DFT results

compound	symmetry	case	functional	result
Pd2Ti	I4/mmm	Fe incorporated on the Pd sublattice (Fe_Pd), site fraction 1/18	r2SCAN+rVV10	electronic DOS in a window of about ±0.4 eV centered on the Fermi energy 0.635 states/eV per atom; spin polarization near EF -9.21 %; total magnetization of the cell 2.876 μ_B; maximum atom-resolved spin moment 3.057 μ_B
V2NbTa3C3	Cm	neutral vanadium self-interstitial, 27-atom supercell, referenced to the pure elements	r2SCAN	energy of formation 4.18 eV